Calculated properties

We ran HSE on B on Al's site next to B on Al's site in wurtzite AlN (P63mc) (charge -1, spin 1/2, about C1 symmetry, nucleus: Al with 4 N at 1.89 to 1.92 Å, 3.1 Å from the atom with the most spin) (remark: this charge is never the stable one; the isotropic part lacks core polarization) and found that its isotropic hyperfine parameter a for ²⁷Al is 24.6 MHz and its b(²⁷Al) = (A_∥ − A_iso)/2 is 1.58 MHz.
When a C-for-O substitution paired with a Zn-for-Al substitution (C_O–Zn_Al) in corundum (aluminum oxide) (charge 0, spin 1/2, about C1 symmetry, nucleus: Al with 5 O at 1.87 to 1.98 Å and 1 C at 1.94 Å, 1.94 Å from the atom with the most spin) is calculated with HSE (remark: this charge is never the stable one; the isotropic part lacks core polarization), the isotropic hyperfine parameter a for ²⁷Al is -37.6 MHz and the b(²⁷Al) = (A_∥ − A_iso)/2 is -0.47 MHz.